First-principles data

Calculations on the surface reaction MoCl(ads) → Mo(ads) + Cl(ads) on Mo(110) with RPBE//rev-vdW-DF2 yield an activation energy from the adsorbed reactant of 0.14 eV.
Calculations on splitting of CHC(C)O* into co-products CCO* and CH* on the (211) face of iridium with optB88-vdW//rev-vdW-DF2 (remark: the same calculation in rev-vdW-DF2 missed its lab check) yield an activation energy from the adsorbed reactant of 0.90 eV.
With rev-vdW-DF2, we obtain for the reaction SiIN(CH3)2* → SiN(CH3)2* + I* on Si-terminated hexagonal MoSi2(10-11) (remark: this method missed its lab check; the saddle has no imaginary mode on a rigid slab) an activation energy from the adsorbed reactant of 0.44 eV.
With RPBE//rev-vdW-DF2, we obtain for *Ru(C2H5) → *Ru(C2H4) + *H over Ru(10-15) (remark: the barrier may be too low, as DFT didn't follow the whole path) an activation energy from the adsorbed reactant of 0.11 eV.
Calculations on the reaction Al(hfac)(CH3)* → Al(CH3)* + hfac* on Rh(111) (hfac: hexafluoroacetylacetonate) with rev-vdW-DF2 (remark: this method missed its lab check) yield an activation energy from the adsorbed reactant of 1.24 eV.
With rev-vdW-DF2, we obtain for AlH(CH2CHCH2)* → Al(CH2CHCH2)* + H* on Al/Ir-terminated IrAl(110) (remark: this method missed its lab check) an activation energy from the adsorbed reactant of 0.16 eV.